Formula; Case; Method; Result
an intermediate of the gas-phase ligand exchange NbBr5 + Al(CH3)2Cl → NbBr4Cl + Al(CH3)2Br; singlet, with both the old and the new bonds; ωB97X-D3(BJ); "Nb-Br distance (bond that the reaction breaks) 2.69 Å; Nb-Br Mayer bond order (bond that the reaction breaks) 0.67; Al-Cl distance (bond that the reaction breaks) 2.29 Å; Al-Cl Mayer bond order (bond that the reaction breaks) 0.59; Nb-Cl distance (bond that the reaction forms) 2.56 Å; Nb-Cl Mayer bond order (bond that the reaction forms) 0.63"
gas-phase ligand-exchange reaction NbBr5 + AlCl3 → NbBr4Cl + AlBrCl2; -; ωB97X-D3(BJ); "Nb-Br distance (reacting bond in the first reactant) 2.45 Å; Nb-Br Mayer bond order (reacting bond in the first reactant) 1.16; Hirshfeld charge on the Nb in the first reactant 0.61 e; Al-Cl distance (reacting bond in the second reactant) 2.07 Å; Al-Cl Mayer bond order (reacting bond in the second reactant) 1.27; Hirshfeld charge on the Al in the second reactant 0.54 e"
the product complex of the gas-phase ligand exchange NbBr5 + Al(C2H5)3 → Nb(C2H5)Br4 + Al(C2H5)2Br; singlet; ωB97X-D3(BJ); "Nb-Br distance (bond that the reaction breaks) 2.74 Å; Nb-Br Mayer bond order (bond that the reaction breaks) 0.63; Al-C distance (bond that the reaction breaks) 3.67 Å; Al-C Mayer bond order (bond that the reaction breaks) 0.00; Nb-C distance (bond that the reaction forms) 2.14 Å; Nb-C Mayer bond order (bond that the reaction forms) 1.13"